Formula & Symmetry & Theory & Result \\
\hline
Hf3In4 & P4/mbm & r²SCAN & ⟨V$_{Bader}$⟩(Hf) 19.3 Å3; ⟨V$_{Bader}$⟩(In) 26.2 Å3 \\
La3Ge7 & Cmmm & r²SCAN & number of electrons in occupied 5d states per La atom 2.3; band center ε_5d − E$_F$ of occupied La states -2.70 eV; number of electrons in occupied 4f states per La atom 0.2; band center ε_4f − E$_F$ of occupied La states -1.39 eV; number of electrons in occupied 4s states per Ge atom 1.5; band center ε_4s − E$_F$ of occupied Ge states -7.90 eV \\